When Y adatom on free-standing monolayer 2H-WS2 is calculated with r2SCAN+rVV10 (remark: the same atoms are lower as another defect; not checked against measurements), the binding energy of the free neutral atom to the sheet (positive if bound) is 2.00 eV.
We ran rev-vdW-DF2 on Au adatom on free-standing monolayer 2H-WSe2 (remark: its spin or shape changed in this method; not checked against measurements) and found that its binding energy of the free neutral atom to the sheet (positive if bound) is 0.87 eV.
When silicon interstitial embedded in the layer of an unsupported 2H-MoSe2 monolayer is calculated with rev-vdW-DF2 (remark: the same atoms are lower as another defect; not checked against measurements), the binding energy of the free neutral atom to the sheet (positive if bound) is 1.41 eV.
When platinum interstitial embedded in the layer of an unsupported 2H-MoS2 monolayer is calculated with r2SCAN+rVV10 (remark: the same atoms are lower as another defect; not checked against measurements), the binding energy of the free neutral atom to the sheet (positive if bound) is -1.14 eV.
We ran HSE06 on copper interstitial embedded in the layer of an unsupported 2H-MoTe2 monolayer (remark: not checked against measurements) and found that its binding energy of the free neutral atom to the sheet (positive if bound) is 1.02 eV.
We ran rev-vdW-DF2 on palladium adatom on free-standing single-layer 1T-HfS2 (remark: not checked against measurements) and found that its binding energy of the free neutral atom to the sheet (positive if bound) is 3.41 eV.
When an adatom of F on free-standing monolayer phosphorene is calculated with HSE06 (remark: not checked against measurements), the binding energy of the free neutral atom to the sheet (positive if bound) is 2.65 eV.